First-principles data

| formula | symmetry | theory | remark | mixing enthalpy with respect to I41md CrTaO₄ and I41md CrNbO₄ [meV/atom] |
|---|---|---|---|---|
| NbTaCr₂O₈ | Imm2, orthorhombic | PBE+rVV10L+U | doubtful: it includes the strain energy of another functional's geometry | 0.205 |